r2SCAN gives NbAs (Pnma) a states at the Fermi level per eV per atom of its element (Nb 4d) of 0.57, a states at the Fermi level per eV per atom of its element (As 4s) of 0.011 and a states at the Fermi level per eV per atom of its element (As 4p) of 0.11. r2SCAN predicts that lanthanum ruthenium phosphide (La3Ru4P4) (Immm) has a states at the Fermi level per eV per atom of its element (La 5d) of 0.54, a states at the Fermi level per eV per atom of its element (La 4f) of 0.11, a states at the Fermi level per eV per atom of its element (Ru 4d) of 0.85 and a states at the Fermi level per eV per atom of its element (P 3p) of 0.34. r2SCAN gives the Zr-Fe-Ir compound Zr6Fe2Ir (Immm) a states at the Fermi level per eV per atom of its element (Zr 4d) of 0.80, a states at the Fermi level per eV per atom of its element (Fe 3d) of 0.56 and a states at the Fermi level per eV per atom of its element (Ir 5d) of 0.22. r2SCAN predicts that lithium hafnium tin sulfide (LiHfSnS4) (Imma) has a states at the Fermi level per eV per atom of its element (Hf 5d) of 0.49, a states at the Fermi level per eV per atom of its element (Sn 5s) of 0.52, a states at the Fermi level per eV per atom of its element (Sn 5p) of 0.029 and a states at the Fermi level per eV per atom of its element (S 3p) of 0.16. r2SCAN gives Ti8C3N (P6_3mc) a states at the Fermi level per eV per atom of its element (Ti 3d) of 0.79, a states at the Fermi level per eV per atom of its element (C 2p) of 0.050 and a states at the Fermi level per eV per atom of its element (N 2p) of 0.049. r2SCAN gives the Ti-Pt-Al compound Ti2PtAl (Immm) a states at the Fermi level per eV per atom of its element (Ti 3d) of 0.87, a states at the Fermi level per eV per atom of its element (Pt 5d) of 0.29 and a states at the Fermi level per eV per atom of its element (Al 3p) of 0.29. r2SCAN predicts that molybdenum cobalt platinum nitride (Mo3CoPtN) (P2_13) has a states at the Fermi level per eV per atom of its element (Mo 4d) of 0.75, a states at the Fermi level per eV per atom of its element (Co 3d) of 1.25, a states at the Fermi level per eV per atom of its element (Pt 5d) of 0.39 and a states at the Fermi level per eV per atom of its element (N 2p) of 0.14. r2SCAN+rVV10 predicts that TlReOBr4 (C2/m) has a states at the Fermi level per eV per atom of its element (Tl 6s) of 0.002, a states at the Fermi level per eV per atom of its element (Tl 6p) of 0.006, a states at the Fermi level per eV per atom of its element (Re 5d) of 0.29, a states at the Fermi level per eV per atom of its element (O 2p) of 0.13 and a states at the Fermi level per eV per atom of its element (Br 4p) of 0.015. r2SCAN gives the Sr-Mg-Zn compound Sr2Mg15Zn2 (R-3m) a states at the Fermi level per eV per atom of its element (Sr 4d) of 1.16 and a states at the Fermi level per eV per atom of its element (Zn 3d) of 0.003. r2SCAN gives the Mg-Pd-Pt compound Mg4Pd3Pt (R-3m) a states at the Fermi level per eV per atom of its element (Pd 4d) of 0.21 and a states at the Fermi level per eV per atom of its element (Pt 5d) of 0.24. r2SCAN+rVV10 gives BaYbCdSbP (Cmc21) a states at the Fermi level per eV per atom of its element (P 3p) of 0.011. r2SCAN predicts that the Sr-La-Pd compound SrLa3Pd8 (R3m) has a states at the Fermi level per eV per atom of its element (Sr 4d) of 0.24, a states at the Fermi level per eV per atom of its element (La 5d) of 0.52, a states at the Fermi level per eV per atom of its element (La 4f) of 0.055 and a states at the Fermi level per eV per atom of its element (Pd 4d) of 0.19. r2SCAN+rVV10 predicts that gallium chromium telluride (GaCr2Te4) (Fd-3m) has a states at the Fermi level per eV per atom of its element (Ga 4s) of 0.11, a states at the Fermi level per eV per atom of its element (Ga 4p) of 0.16, a states at the Fermi level per eV per atom of its element (Cr 3d) of 0.45, a states at the Fermi level per eV per atom of its element (Te 5s) of 0.032 and a states at the Fermi level per eV per atom of its element (Te 5p) of 0.16. r2SCAN predicts that the Ba-Sr-Ca compound Ba3Sr3Ca (C2/m) has a states at the Fermi level per eV per atom of its element (Ba 5d) of 1.12, a states at the Fermi level per eV per atom of its element (Sr 4d) of 0.81 and a states at the Fermi level per eV per atom of its element (Ca 3d) of 0.53. r2SCAN predicts that the La-Pd-Zn compound La2PdZn3 (Pmm2) has a states at the Fermi level per eV per atom of its element (La 5d) of 1.16, a states at the Fermi level per eV per atom of its element (La 4f) of 0.13, a states at the Fermi level per eV per atom of its element (Pd 4d) of 0.11 and a states at the Fermi level per eV per atom of its element (Zn 3d) of 0.009. r2SCAN gives thulium cobalt boride (TmCo4B) (P6/mmm) a states at the Fermi level per eV per atom of its element (Tm 5d) of 0.28, a states at the Fermi level per eV per atom of its element (Co 3d) of 0.65 and a states at the Fermi level per eV per atom of its element (B 2p) of 0.23. r2SCAN predicts that the La-Pd-Pt-Sn compound La2PdPtSn4 (Pm) has a states at the Fermi level per eV per atom of its element (La 5d) of 0.45, a states at the Fermi level per eV per atom of its element (La 4f) of 0.10, a states at the Fermi level per eV per atom of its element (Pd 4d) of 0.23, a states at the Fermi level per eV per atom of its element (Pt 5d) of 0.23, a states at the Fermi level per eV per atom of its element (Sn 5s) of 0.046 and a states at the Fermi level per eV per atom of its element (Sn 5p) of 0.28. r2SCAN gives the Au-Zn-In compound Au5Zn2In (Cmmm) a states at the Fermi level per eV per atom of its element (Au 5d) of 0.061, a states at the Fermi level per eV per atom of its element (Zn 3d) of 0.004, a states at the Fermi level per eV per atom of its element (In 5s) of 0.088 and a states at the Fermi level per eV per atom of its element (In 5p) of 0.32. r2SCAN predicts that the Mg-Nb-Ru-Ir compound MgNbRuIr (F-43m) has a states at the Fermi level per eV per atom of its element (Nb 4d) of 0.044, a states at the Fermi level per eV per atom of its element (Ru 4d) of 0.018 and a states at the Fermi level per eV per atom of its element (Ir 5d) of 0.014. r2SCAN predicts that Y3SeS2 (P-3m1) has a states at the Fermi level per eV per atom of its element (Y 4d) of 0.79, a states at the Fermi level per eV per atom of its element (Se 4p) of 0.077 and a states at the Fermi level per eV per atom of its element (S 3p) of 0.077. r2SCAN gives the V-Zn compound VZn2 (I4/mmm) a states at the Fermi level per eV per atom of its element (V 3d) of 0.60 and a states at the Fermi level per eV per atom of its element (Zn 3d) of 0.006. r2SCAN gives Y3CuZn (Cmcm) a states at the Fermi level per eV per atom of its element (Y 4d) of 0.88, a states at the Fermi level per eV per atom of its element (Cu 3d) of 0.13 and a states at the Fermi level per eV per atom of its element (Zn 3d) of 0.014. r2SCAN+rVV10 gives Mn2Te3Se (Pm) a states at the Fermi level per eV per atom of its element (Mn 3d) of 0.22, a states at the Fermi level per eV per atom of its element (Te 5s) of 0.012, a states at the Fermi level per eV per atom of its element (Te 5p) of 0.47 and a states at the Fermi level per eV per atom of its element (Se 4p) of 0.43. r2SCAN gives the Fe-Ni-Rh compound FeNi2Rh (I-4m2) a states at the Fermi level per eV per atom of its element (Fe 3d) of 0.46, a states at the Fermi level per eV per atom of its element (Ni 3d) of 0.82 and a states at the Fermi level per eV per atom of its element (Rh 4d) of 0.60. r2SCAN predicts that the Gd-Mg-Au-Al compound Gd3Mg2Au3Al (Amm2) has a states at the Fermi level per eV per atom of its element (Gd 5d) of 0.98, a states at the Fermi level per eV per atom of its element (Gd 4f) of 0.048, a states at the Fermi level per eV per atom of its element (Au 5d) of 0.070 and a states at the Fermi level per eV per atom of its element (Al 3p) of 0.69. r2SCAN gives Sc3PdS (Cmcm) a states at the Fermi level per eV per atom of its element (Sc 3d) of 0.85, a states at the Fermi level per eV per atom of its element (Pd 4d) of 0.10 and a states at the Fermi level per eV per atom of its element (S 3p) of 0.031. r2SCAN gives the Sr-Cu-Zn compound SrCu6Zn6 (Immm) a states at the Fermi level per eV per atom of its element (Sr 4d) of 0.80, a states at the Fermi level per eV per atom of its element (Cu 3d) of 0.083 and a states at the Fermi level per eV per atom of its element (Zn 3d) of 0.006. r2SCAN predicts that the La-Ru-Al compound La2Ru2Al (Cmce) has a states at the Fermi level per eV per atom of its element (La 5d) of 0.56, a states at the Fermi level per eV per atom of its element (La 4f) of 0.045, a states at the Fermi level per eV per atom of its element (Ru 4d) of 0.46 and a states at the Fermi level per eV per atom of its element (Al 3p) of 0.27. r2SCAN predicts that copper americium sulfide (Cu3AmS3) (P-31m) has a states at the Fermi level per eV per atom of its element (Cu 3d) of 0.21, a states at the Fermi level per eV per atom of its element (Am 6d) of 0.086, a states at the Fermi level per eV per atom of its element (Am 5f) of 1.90 and a states at the Fermi level per eV per atom of its element (S 3p) of 0.28. r2SCAN gives the Sc-Co-Zn compound Sc2CoZn (Fm-3m) a states at the Fermi level per eV per atom of its element (Sc 3d) of 0.65, a states at the Fermi level per eV per atom of its element (Co 3d) of 0.22 and a states at the Fermi level per eV per atom of its element (Zn 3d) of 0.016. r2SCAN gives the Sc-Mg-Pd compound ScMg8Pd6 (R-3) a states at the Fermi level per eV per atom of its element (Sc 3d) of 0.71 and a states at the Fermi level per eV per atom of its element (Pd 4d) of 0.10. r2SCAN predicts that the Cr-Mn compound Cr5Mn (C2/m) has a states at the Fermi level per eV per atom of its element (Cr 3d) of 0.46 and a states at the Fermi level per eV per atom of its element (Mn 3d) of 0.51.